DFT-r2SCAN predicts that monoclinic Hf₂PtCu (space group P2₁/m, #11) has a mean atomic volume of 17.8 Å³ per atom.
r²SCAN+rVV10 predicts that C7H6N2O3 (space group P21/c) has a closest H–O contact distance of 0.99 Å, a closest C–H contact distance of 1.08 Å, a closest O–N contact distance of 1.23 Å, a closest C–N contact distance of 1.28 Å and a C–C nearest-neighbor distance of 1.39 Å.
DFT-r2SCAN predicts that orthorhombic Nb₂RhIr₃ (space group Cmmm, #65) has an imaginary part of the interband dielectric function at 0.5 eV of 52, an imaginary part of the interband dielectric function at 0.75 eV of 42, an imaginary part of the interband dielectric function at 1 eV of 37, an imaginary part of the interband dielectric function at 1.25 eV of 38, an imaginary part of the interband dielectric function at 1.5 eV of 42 and an imaginary part of the interband dielectric function at 2 eV of 41.
r²SCAN+rVV10 gives rhombohedral Y₃In₃TiS₈ (space group R3̄m, #166) a ratio of bulk modulus to shear modulus of 1.42, a longitudinal wave speed cL of 4.42 km/s, a transverse acoustic velocity of 2.66 km/s, a vm of 2.95 km/s, a Debye temperature of 300 K and a lower limit of lattice thermal conductivity of 0.63 W m-1 K-1.
DFT-r2SCAN gives rhombohedral SrMgAg₂Au₄ (space group R3̄m, #166) a Drude plasma energy ħΩ_p of 5.66 eV, a r.m.s. Fermi speed of 8.84 ×10⁵ m/s, a resistivity–mean free path product (ρλ) of 14.3 ×10⁻¹⁶ Ω m², an ωp,min of 4.40 eV, a plasma frequency along the direction where it is highest of 6.19 eV and an electrical resistivity times electron mean free path (ρ·λ) for transport along the best axis of 12.3 ×10⁻¹⁶ Ω m².
DFT-r2SCAN gives orthorhombic CaYRh₂In₄ (space group Amm2, #38) a single-crystal elastic constant C11 of 104 GPa, a single-crystal elastic constant C12 of 89.4 GPa, a single-crystal elastic constant C13 of 64.2 GPa, a single-crystal elastic constant C22 of 116 GPa, a single-crystal elastic constant C23 of 63.9 GPa and a single-crystal elastic constant C33 of 111 GPa.
DFT-r2SCAN gives tetragonal BaPd₂Ga₂ (space group I4/mmm, #139) an average Bader volume of Ba of 25.6 Å³, an average Bader volume of Pd of 24.2 Å³ and an average Bader volume of Ga of 17.1 Å³.
DFT-r2SCAN predicts that monoclinic Ba₂Ir₂In (space group C2/c, #15) has an imaginary part of the interband dielectric function at 0.5 eV of 19, an imaginary part of the interband dielectric function at 0.75 eV of 21, an imaginary part of the interband dielectric function at 1 eV of 19, an imaginary part of the interband dielectric function at 1.25 eV of 19, an imaginary part of the interband dielectric function at 1.5 eV of 17 and an imaginary part of the interband dielectric function at 2 eV of 19.
r²SCAN+U gives Li4NiCo3(PO4)4 (space group Pm) an opposite-spin valence band edge below the VBM of 0.05 eV and an onset of opposite-spin states above the bottom of the conduction band of 0.01 eV.
r²SCAN+U gives trigonal InVF₆ (space group P3̄1c, #163) a pressure derivative of the band gap of -20.0 meV/GPa, a calculated dE_g/d ln V of 0.76 eV, a calculated volume deformation potential of the minimum direct band gap of 0.39 eV, a volume scaling exponent of the magnetic moment of 0.00 and a bulk modulus −V(∂P/∂V) of 38.1 GPa.
DFT-r2SCAN gives K2NiF4-type rubidium tetrafluorozincate (space group I4/mmm, #139) a m* of holes parallel to the (001) plane of 1.1 m_0.
DFT-r2SCAN predicts that tetragonal Ni₄Cu₄Ga (space group I4/mmm, #139) has a Ni 3d electron count per atom (filled states) of 8.9, a mean energy of the filled nickel 3d states measured from the Fermi level of -1.76 eV, a Cu 3d electron count per atom (filled states) of 9.7, a mean energy of the filled copper 3d states measured from the Fermi level of -3.19 eV, a Ga 4s electron count per atom (filled states) of 1.3 and a mean energy of the filled gallium 4s states measured from the Fermi level of -7.43 eV.
DFT-r2SCAN gives orthorhombic SrAuInGa₂ (space group Imm2, #44) an Au 5d electron count per atom (filled states) of 9.6, a mean energy of the filled gold 5d states measured from the Fermi level of -5.05 eV, an In 5s electron count per atom (filled states) of 1.1, a mean energy of the filled indium 5s states measured from the Fermi level of -5.75 eV, an In 5p electron count per atom (filled states) of 2.2 and a mean energy of the filled indium 5p states measured from the Fermi level of -3.39 eV.
DFT-r2SCAN gives Co2CrGa (space group P4/mmm) an average spin moment ms per Co site including the moments it induces of 0.88 μB and an average spin moment ms per Cr site including the moments it induces of 1.61 μB.
DFT-r2SCAN gives orthorhombic CsRbGa₂As₂O₇ (space group Imm2, #44) a pressure derivative of the band gap of 8.8 meV/GPa, a calculated dE_g/d ln V of -0.42 eV, a calculated volume deformation potential of the minimum direct band gap of -0.43 eV and a bulk modulus −V(∂P/∂V) of 47.7 GPa.
DFT-r2SCAN gives FrY2F7 (space group Cmmm) an energy separation between the two highest valence bands of 0.10 eV.
DFT-HSE06 predicts that monoclinic AgAsS₂ (space group P2₁/c, #14) has a calculated Eg (direct) of 1.46 eV and a calculated electronic band gap Eg with SOC included of 1.22 eV. Measurements on AgAsS2 (phase not stated) find a smallest direct gap of 2.14 eV (293 K, photoconductivity spectral maximum) and a band gap of 2.08 eV (295 K, indirect, polarization perpendicular to crystal axis, indirect absorption edge).
DFT-r2SCAN predicts that Y3Ag4Ge2Si2 (space group Immm) has an Y 4d electron count per atom (filled states) of 2.1, a mean energy of the filled yttrium 4d states measured from the Fermi level of -2.59 eV, an Ag 4d electron count per atom (filled states) of 9.7, a mean energy of the filled silver 4d states measured from the Fermi level of -5.59 eV, a Ge 4s electron count per atom (filled states) of 1.4 and a mean energy of the filled germanium 4s states measured from the Fermi level of -8.94 eV.
r²SCAN+rVV10 predicts that trigonal Sn₂GeSe₃ (space group P3m1, #156) has a closest Ge–Se contact distance of 2.72 Å and a closest Sn–Se contact distance of 2.84 Å.
r²SCAN+rVV10 predicts that monoclinic Au₂Bi₃ (space group P2₁/m, #11) has a closest Au–Bi contact distance of 2.81 Å.
DFT-HSE06 gives monoclinic Tl₂Cu₂UTe₄ (space group C2/m, #12) a calculated Eg (direct) of 1.13 eV.
DFT-r2SCAN predicts that tetragonal Mg₃ZrIn₄ (space group I4/mmm, #139) has a bulk modulus B0 of 62 GPa.
DFT-r2SCAN predicts that monoclinic CsKAgF₆ (space group C2, #5) has an average Bader volume of Cs of 38.0 Å³, an average Bader volume of K of 19.9 Å³, an average Bader volume of Ag of 11.1 Å³ and an average Bader volume of F of 17.5 Å³.
DFT-r2SCAN gives Nb2V2GeSi (space group P4mm) an imaginary part of the interband dielectric function at 0.5 eV of 114, an imaginary part of the interband dielectric function at 0.75 eV of 54, an imaginary part of the interband dielectric function at 1 eV of 32, an imaginary part of the interband dielectric function at 1.25 eV of 27, an imaginary part of the interband dielectric function at 1.5 eV of 24 and an imaginary part of the interband dielectric function at 2 eV of 25.
DFT-r2SCAN predicts that tetragonal Mn₂Ni₉Ge (space group P4/mmm, #123) has a Ge 4p electron count per atom (filled states) of 3.2 and a mean energy of the filled germanium 4p states measured from the Fermi level of -4.97 eV.
r²SCAN+rVV10 predicts that CsNpAu2Sb2 (space group P-3m1) has a mean atomic volume of 30.6 Å³ per atom.
DFT-r2SCAN gives orthorhombic V₁₂AuGe₃ (space group Pmmm, #47) a ΔHf of -0.31 eV atom⁻¹.
DFT-r2SCAN gives tetragonal Mg₄InSn (space group P4/mmm, #123) a Drude plasma energy ħΩ_p of 4.15 eV, a r.m.s. Fermi speed of 7.78 ×10⁵ m/s, a resistivity–mean free path product (ρλ) of 23.6 ×10⁻¹⁶ Ω m², an ωp,min of 3.60 eV, a plasma frequency along the direction where it is highest of 4.39 eV and an electrical resistivity times electron mean free path (ρ·λ) for transport along the best axis of 21.7 ×10⁻¹⁶ Ω m².
r²SCAN+rVV10 predicts that orthorhombic gold difluoride (space group Immm, #71) has a pressure derivative of the band gap of 3.7 meV/GPa, a calculated dE_g/d ln V of -0.12 eV, a calculated volume deformation potential of the minimum direct band gap of -0.08 eV, a volume scaling exponent of the magnetic moment of -0.19 and a bulk modulus −V(∂P/∂V) of 31.2 GPa.
DFT-HSE06 gives BaPtUO6 (space group P-31c) a calculated bandgap of 3.03 eV.
DFT-HSE06 predicts that Tl2MnSiSe4 (space group I-42m) has a calculated Eg (direct) of 1.09 eV and a calculated electronic band gap Eg with SOC included of 0.85 eV.
r²SCAN+U predicts that tetragonal CsRb₂CrO₄ (space group I4̄2m, #121) has a closest Cr–O contact distance of 1.71 Å, a closest Rb–O contact distance of 2.73 Å and a closest Cs–O contact distance of 3.24 Å.